crystal  symmetry  system  functional  density of states within about 0.4 eV of the Fermi level [states/eV per atom]
CaLa2SbN  P4/mmm  neutral La vacancy, 30-atom cell  HSEsol  0.451